Computed values

ordered Sn<sub>0.125</sub>Ge<sub>0.125</sub>Si<sub>0.75</sub> (space group I-4), +2.4% biaxial strain in the (100) plane
functional: CAM-B3LYP
theoretical energy gap: 3.25 eV